Calculated properties

Q: What does DFT-r2SCAN give for monoclinic Y₂RhGa₂ in C2/m?
A: The absorption cross section per unit volume of a small sphere in water from 400 to 700 nm is 21 μm²/μm³ and the absorption cross section per unit volume of a small sphere in water from 700 to 1350 nm is 5.9 μm²/μm³.

Task: estimate the DFT-HSE06 result for rhombohedral Li₄Sm₃TbTe₈ in R-3m (remark: 4f levels left out).
Answer: calculated bandgap 1.39 eV

Q: What does r2SCAN+rVV10 shifted to the HSE06 gap give for monoclinic SrYAuTe₃ in P2₁/m?
A: The b-axis refractive index at 589 nm is 3.34, the n (λ = 589 nm, E nearly ⊥ ab) is 3.42 and the principal refractive index at 589 nm (6° from a) is 3.55.

Task: estimate the DFT-r2SCAN result for monoclinic Ba₂Ti₃Ta₄O₁₈ in P2₁/c.
Answer: band gap E_g neglecting spin-orbit coupling (r2SCAN) 3.40 eV

Task: estimate the r2SCAN+rVV10 result for Rb2TiVS4 in Fddd.
Answer: effective density of states for holes at T = 300 K 1.4e+20 per cm³, splitting between the top valence band and the next same-spin band 0.00 eV and magnitude of the VBM offset between spin channels 2.08 eV

Task: estimate the DFT-r2SCAN result for monoclinic PbGd₂F₈ in C2/m.
Answer: hole mass along an axis tilted 3° from [10−1] 4.3 m0, b-axis hole effective mass 14 m0 and valence-band hole effective mass at an angle of 25° to the reciprocal axis c* 14 m0

Q: What does DFT-HSE06 give for SrTe2 in Pnma?
A: The calculated bandgap is 0.97 eV.

Task: estimate the DFT-r2SCAN result for Sr2Ga2Ge3 in Cmcm.
Answer: main component V_zz of the EFG tensor at Ga -2.71 ×10²¹ V/m², (V_xx − V_yy)/V_zz at the Ga site 0.18, magnitude of C_Q(Ga) 11.2 MHz and position of the highest-frequency peak in the gallium NQR spectrum 5.63 MHz

Q: What does DFT-r2SCAN give for monoclinic Mg₇Zn₂Ga₂ in C2/m?
A: The n(Zn 3d) per atom summed over filled states is 10, the mean energy of the filled zinc 3d states measured from the Fermi level is -7.71 eV, the n(Ga 4s) per atom summed over filled states is 1.7, the mean energy of the filled gallium 4s states measured from the Fermi level is -6.24 eV, the n(Ga 4p) per atom summed over filled states is 3.4 and the mean energy of the filled gallium 4p states measured from the Fermi level is -2.90 eV.

Task: estimate the DFT-r2SCAN result for cubic Ba₂PtTiO₆ in Fm-3m.
Answer: electron density-of-states effective mass 3.8 m0, conduction-band effective DOS at 300 K 1.9e+20 per cm³, energy difference between the first and second conduction bands 0.00 eV, hole eff. mass 2.5 m0, m*_DOS,h 11 m0 and effective density of states for holes at T = 300 K 9.3e+20 per cm³

Task: estimate the DFT-r2SCAN result for tetragonal WPd₃Pt₁₂ in P4/mmm.
Answer: n(W 5d) per atom summed over filled states 4.7, mean energy of the filled tungsten 5d states measured from the Fermi level -4.12 eV, n(Pd 4d) per atom summed over filled states 9.2, mean energy of the filled palladium 4d states measured from the Fermi level -2.76 eV, n(Pt 5d) per atom summed over filled states 8.9 and mean energy of the filled platinum 5d states measured from the Fermi level -3.52 eV

Q: What does DFT-r2SCAN give for monoclinic Y₂Fe₃Al₉ in C2/c?
A: The cell volume per atom is 16.2 Å3/atom.

Q: What does DFT-r2SCAN give for trigonal TiNb₃Cr₈ in P3m1?
A: The Fermi-level density of states is 0.63 per eV per atom.

Task: estimate the DFT-r2SCAN result for tetragonal V₂Zn₃ in I4/mmm (remark: With all its spins parallel, the crystal lies 166 meV per spin above this order in r2SCAN, which is far less than in the model. So its spins don't follow the model, and none of these values can be relied on).
Answer: mean local plus induced spin moment per V atom 1.74 μB

Task: estimate the DFT-r2SCAN result for MnB in I41/amd.
Answer: manganese site moment 2.25 μB and boron site moment -0.11 μB

Task: estimate the r2SCAN+rVV10 result for monoclinic C₇H₅CdN₃S₂ in P2₁/c.
Answer: main component V_zz of the EFG tensor at Cd 6.33 ×10²¹ V/m² and (V_xx − V_yy)/V_zz at the Cd site 0.60